First-principles data

Within optB88-vdW, a (10-10)-oriented wurtzite SiC surface (13.4 Å film with H-terminated surfaces) is found to have an ionization potential of 5.04 eV. a (001)-oriented La1 Na1 O2 surface in I4₁/amd (14.2 Å thick film) was studied in DFT (PBEsol), where its electron affinity χ equals 1.10 eV. Within DFT (PBE), the (11-20) surface of In3Al2As4Sb in R3m (8.6 Å film) is found to have an ionization potential of 4.94 eV. Ge substituting for As (site 3 of 3) in In6NP2As3 in P3m1 (11.1% Ge) was studied in r2SCAN meta-GGA, where its unit-cell parameter a equals 4.130 Å, its cell parameter along the c axis equals 20.52 Å, its mean dopant–neighbour distance over the 4 closest atoms equals 2.586 Å and its change in average atomic volume equals -0.086 %. Within r2SCAN meta-GGA, Ge1 Si7 W4 in Amm2 is found to have an average DOS within approximately ±0.4 eV of the Fermi level of 0.118 states/eV per atom. A neutral W-on-Mo antisite in WMoO6 in P4cc (32-atom cell) was studied in DFT (PBEsol) (remark: doubtful: the cell's symmetry or starting geometry may have kept it from a lower structure), where its theoretical largest spacing between adjacent energy levels near the Fermi level equals 0.743 eV and its theoretical HOMO-LUMO gap equals 0.743 eV. Within DFT (PBEsol), Nb1 W1 in Cmmm is found to have an average DOS within approximately ±0.2 eV of the Fermi level of 0.674 states/eV per atom and an average vF of 7.025 10⁵ m/s. Within DFT-LDA, a (110)-oriented Ni1 Pt1 Si2 surface in P4mm (6.9 Å thick film) (remark: doubtful) is found to have an average DOS within approximately ±0.2 eV of the Fermi level of 0.246 states/eV per atom. Within revPBE, the (101) surface of L10 NiFe in P4/mmm (12.3 Å film) is found to have a net spin moment of 1.67 μB per atom. Within DFT (PBEsol), La substituting for Sr in F2 Sr1 in I4/mmm ((001)-oriented, in-plane biaxial strain of -2.25%, 1 of 8 sites doped) is found to have a substitution energy E_sub of 2.03 eV. Within DFT (PBE), a (10-10)-oriented wurtzite GaP surface (13.2 Å thick film) is found to have an ionization potential of 5.19 eV. Experimentally, GaP (F-43m) has an ionisation energy of 6.05 eV. a (100)-oriented Al3 P1 Sb2 surface in Imm2 (8.4 Å thick film) was studied in HSE06@PBE, where its theoretical minimum direct band gap equals 1.750 eV. A (001) film of Al1 N1 (~8 Å thick, outermost Al replaced by Sc) was studied in r2SCAN meta-GGA, where its ionization potential equals 2.39 eV. Within PET-OMat-S (machine-learned potential), a neutral Au-on-Ag antisite (next to 8 Ag, 2 Au and 2 Sn) in AuAg9InSn in P4mm (24-atom cell, from the pure elements) is found to have a defect formation enthalpy ΔHf of -0.13 eV. Within DFT (PBEsol), the (001) surface of orthorhombic BaCl2 in Pnma (18.7 Å film) is found to have a surface energy of 0.29 J m-2. Within DFT (PBE), CdSnHg2TeS3 in I4/mmm is found to have an atomic volume of 24.5 Å³/atom.